Simulation summary

| compound | symmetry | case | method | remark | result |
|---|---|---|---|---|---|
| amorphous Si$_3$N$_4$ substrate covered with NH$_2$ at 4.3 per nm² and NH at 4.3 per nm² | - | etch step (*N)3SiF + HCl(g) → (*N)2SiClF + *NH (HCl breaking the Si-N back bond), Si site, starting coordination 1 F (1.60 Å) + 3 N (1.73, 1.76, 1.78 Å), rupture of the 1.73 Å bond, lateral cell area 1.16 nm² | rev-vdW-DF2//r2SCAN+rVV10 | r2SCAN+rVV10 missed its lab check on barriers; a higher saddle may lie on the way; a lower path may exist; a proton is already shared or passed in the adsorbed state; its edge-sharing tetrahedra may be unusually reactive; one patch of a glass that a learned potential made; one site of one small amorphous model; the surface is metastable, as it has a lower form | activation energy E$_a$ with respect to the adsorbed reactant state 1.53 eV |
| gas-phase dissociative ionization e⁻ + SiF3(StBu) → SiF3 + StBu⁺ (rearranged) + 2 e⁻ | - | - | CCSD(T)//ωB97X-D3(BJ) | not checked against measurements | reaction threshold energy from thermochemistry at 0 K 10.55 eV |
| the reaction AlH3(N(CH3)3)* → AlH3* + N(CH3)3* on Ru(0001) precovered with 11.8 F per nm² | - | 1.02 nm² cell | harmonic transition-state theory on rev-vdW-DF2 | this method missed its lab check on clean surfaces' barriers; any barrier to entering the layer is left out; only an estimate, as no saddle converged; may be too fast, as any rise to the separated fragments isn't counted | log10(reaction probability per collision from the gas) at 300 °C, site blocking by the layer ignored 0.0 |
| Al$_2$O$_3$-covered Al$_{0.25}$Ga$_{0.75}$N(0001) | - | O atom (bonded to 2 Al at 1.77 Å and 1 Ga at 2.01 Å; 2.3 Å from the defect's centre; 0.9 Å into the amorphous Al2O3 from the interface at the Ga face (0001) of Al0.25Ga0.75N) at interstitial H (charge -1; 0.3 Å into the amorphous Al2O3 from the interface at the Ga face (0001) of Al0.25Ga0.75N) in a stack | r2SCAN ΔSCF on HSE06 geometries | atoms' shifts narrowly missed their lab check; one small model of the interface; the glass has partly ordered | defect-induced shift in the O 1s binding energy of the same atom -1.07 eV |
| IrAl$_3$ | P6$_3$/mmc, no. 194 | Na$_3$As prototype, fully relaxed shear in the (0001)[$\bar{1}$2$\bar{1}$0] slip system | DFT (r2SCAN) | - | stiffness of the softest long-wavelength acoustic mode at a shear strain of 17.5% 20.0 GPa |
| Si-Sn co-doped m-HfO$_2$ (P21/c), 6.25 cat% Si and 6.25 cat% Sn | - | σ = 0, single SQS configuration, Hf$_{28}$Si$_2$Sn$_2$O$_{64}$ | r2SCAN+rVV10 | not checked against measurements; the polar phase is strongly distorted | total energy difference with respect to the polar Pca2_1 polymorph -29.3 meV per formula unit |
| a-Ga-Zn-O (cation ratio Ga:Zn = 1:2) | - | O atom (bonded to 1 Ga and 3 Zn at 1.85 to 2.10 Å) (the 2nd highest in coupling of 3 such), no defects, quench #7 | HSE06 on r2SCAN geometries | such values missed their lab check; a learned potential made the glass; the sign means little, as η is near 1 | nuclear quadrupole coupling constant C_Q of ¹⁷O -2.19 MHz |
| first transition state in the aqueous cleavage of the Si-Si bond of SiF-Si at a corner of a ten-atom cage cut from silicon and capped with H, as on a (111) face (a cluster model of silicon) by water (helped by NH3) | - | 3 further explicit waters, etchant at 1 mol/L, associative path; at this point: Si-O forms and H transfer | B3LYP-D4/C-PCM | - | internuclear distance of the scissile Si–Si bond to the leaving group 2.464 Å; imaginary frequency (absolute value) 374 cm⁻¹; silicon–oxygen separation along the forming bond 1.964 Å; attack angle relative to the bond to the leaving group 168 ° |
| Ta–O bond scission in aqueous TaO(OH)$_2$-OTaO(OH)$_2$, a molecular model of Ta$_2$O$_5$, by H2O with the aid of NH$_3$ | - | 1 M etchant, +3 explicit H2O, hydrolytic cleavage | ωB97M-V/SMD//B3LYP-D4 | this method missed its lab check; includes the metal's uptake of water; the metal may hold too few waters; forms with a further bridge, which can be much lower, were left out | Gibbs free energy of the reactant complex relative to the separated reactants at 25 °C -121.0 kJ/mol; G$_{rel}$ of the product complex (25 °C, reference: infinitely separated reactants) -58.4 kJ/mol |
| α-Al2O3 | R-3c | Ta on Al's site, net spin 1 μB at charge -3 and 0 μB at charge -4, in a metastable form at charge -3 | hybrid DFT (HSE06) | one charge is never the lowest (negative U); an unsure charge correction; such barriers missed their lab check, and real ones can be far lower | classical activation energy for electron capture at charge -3, from the CC diagram 0.00 eV; Marcus barrier for conduction-band electron capture by the -3 charge state 0.00 eV |
| clean Re(0001) | - | ordered monolayer of the thiol C18H38S (R-SH → RS* + ½ H2, R = octadecyl), 3.81 molecules/nm², 1 per cell | BEEF-vdW on rev-vdW-DF2 geometries | this kind of calculation missed its lab check; such changes were mostly too negative | ΔWF upon coating -1.77 eV |
| In-Ga-Zn oxide (amorphous, 2:1:2 metal atomic ratio) | - | In atom (with a share of the trapped electrons; neighbours O at 2.06, 2.22, 2.22 and 2.25 Å; nearest metal In at 2.84 Å; 2.06 Å from the defect) at an O vacancy with one H 2.9 Å away (charge -1; as H on metal; the missing O was bonded to 2 Ga and 1 Zn; the metals nearest to the vacant site are In at 2.1 Å, In at 2.1 Å, Zn at 2.2 Å, Zn at 3.3 Å and Ga at 3.4 Å) | LAK ΔSCF on r2SCAN geometries | not checked against measurements; a learned potential made the glass; it may ionize in a larger cell; metals trap two of the electrons, and in HSE06 such forms are almost never as stable as charge +1; includes a lasting rearrangement of the glass; without the cell's charged background, about 0.2 eV higher per unit of positive charge | ΔBE(In 3d) relative to the In mean in the defect-free film -0.46 eV |
| polar Pca2₁ phase of Hf$_{0.5}$Zr$_{0.5}$O$_2$ with 6.25 cat.% Sc and H on 3.12% of anion sites | - | zero external stress, single Hf$_{15}$Zr$_{15}$Sc$_2$O$_{62}$H$_2$ SQS cell, concerted ferroelectric switching via tetragonal geometry | DFT (PBEsol) | the same calculation in r2SCAN+rVV10 missed its lab check; real films switch at far lower fields | intrinsic coercive field from the maximum slope of the switching path, forward 13.0 MV/cm; theoretical intrinsic coercivity from the steepest slope of the polarization-reversal path, backward 12.2 MV/cm |
| F-covered α-quartz SiO$_2$(0001) (9.7 F nm⁻²) with 0.7 HF nm⁻² adsorbed | - | reaction HF(g) → HF(surface, split or whole), 1.44 nm² supercell | RPBE//r2SCAN+rVV10 | not checked against measurements; a rebuilt layer, which a real surface needn't reach | mean energy change of the reaction on going from zero to this coverage -0.26 eV |
| amorphous indium aluminum zinc oxide (In:Al:Zn = 3:1:2 in atomic ratio) with interstitial hydrogen | - | -1 charge state, H–Zn and H–In bond lengths 1.72 and 1.81 Å, shortest H···O distance 2.49 Å | DFT (r2SCAN) | a learned potential made the glass; this method's wavenumbers just missed their lab check | maximum harmonic vibrational wavenumber of H 1636 cm⁻¹; Bader charge of H -0.42 e |
| In-Ga-Zn oxide (amorphous, 2:1:1 metal atomic ratio) | - | O atom (of a hydroxyl; neighbours Zn at 2.00 Å (which has 5 O), In at 2.18 Å (6 O), In at 2.25 Å (6 O); H at 1.007 Å; 1.01 Å from the defect) at interstitial H (charge +1; as a hydroxyl; nearest metals Ga at 2.4 Å, In at 2.5 Å, Zn at 2.6 Å, In at 2.6 Å and Zn at 3.0 Å) | LAK with a full core hole on r2SCAN geometries | such values missed their lab check; a learned potential made the glass | O K-edge absorption onset shift relative to the same atom without the defect 1.79 eV; O K-edge absorption centroid shift relative to the same atom without the defect 1.21 eV |
| single W adatom at an A step (with a square microfacet) of Rh(111) | - | - | DFT (PBEsol) | the adatom is metastable, as it's lower once it enters or rearranges the surface | E$_{step}$ − E$_{terrace}$ (adatom at the lower step edge) -1.377 eV |
| cleavage of hydrogen from surface-bound AlH(CH$_3$)$_2$, with Al(CH$_3$)$_2$ and H both staying adsorbed, on NiAl(100) terminated by aluminum | - | - | optB88-vdW//rev-vdW-DF2 | the same calculation in rev-vdW-DF2 missed its lab check | barrier height from the adsorbed reactant to the transition state 0.42 eV; energy of the activated complex relative to the reactant in the gas phase -1.72 eV |
| gas-phase abstraction from SnCl$_4$ by SiCl$_3$ to form SnCl$_3$ and SiCl$_4$ | - | - | CCSD(T)//ωB97X-D3(BJ) | - | Δ$_r$H(298 K) -101.9 kJ/mol |
| clean Al(111) | - | Si atom (bonded to 3 H and N) of intact adsorbed SiH3(NMe2), surface concentration Γ = 0.91 nm⁻² | RPBE ΔSCF on r2SCAN+rVV10 geometries | its lab check passed, but had no case like this | Si 2p3/2 core-level binding energy (CLBE, Fermi-level reference, aligned to one measured peak) 101.73 eV |
| rs-ZnO with 8.33 cation% Na and 8.33 cation% Y | - | σ = 0, single SQS configuration, Zn$_{40}$Na$_4$Y$_4$O$_{48}$ | DFT (r2SCAN) | the same calculation in r2SCAN+rVV10 missed its lab check | E − E$_{wz}$ 95.7 meV per formula unit |
| In$_2$O$_3$ with an amorphous structure | - | reaction In-O + CH3OH → In-OCH3 + H-O of one molecule with one In-O bond, reaction at one typical 2.19 Å bond, where the attacked In has 6 O ligands and the departing O binds 4 In at 97°, 98° and 99° to that bond | PBE0-D3(BJ) on r2SCAN+rVV10 geometries | a learned potential made the glass | computed HOMO–LUMO gap at Γ of the initial molecule-free cell 2.79 eV |
| substitutionally Nb-doped MgZnO$_2$ (Pmc21, 6.25% of Mg sites, 1.3×10²¹ cm⁻³) | - | ordered alloy, periodically repeated neutral dopants, lattice constants fixed at the undoped r2SCAN values, no SOC | DFT (r2SCAN) | not checked against measurements | ΔE$_V$ on doping (host-core aligned) -0.060 eV; spectral weight retained by the valence band edge 93 %; projection of the VBM state onto Nb 0.3 %; minority-spin VBM minus majority-spin VBM 0.008 eV; dopant-induced CB edge shift (host-core reference) -0.072 eV; fraction of spectral weight preserved at the conduction band edge 97 % |
| Bi at the coincidence interface of Mo(110) with O-terminated α-quartz SiO2(0001) | - | one solute atom per 1.19 nm², matched at 17:6 surface cells, rotated by 4.7°, SiO2 strained by -0.9% and -4.3% | DFT (r2SCAN) | not checked against measurements; an idealized interface, with no sites tried inside the SiO2; the partner has distorted | lowest segregation energy, referenced to a substitutional site in bulk Mo (negative values favour segregation) -1.88 eV |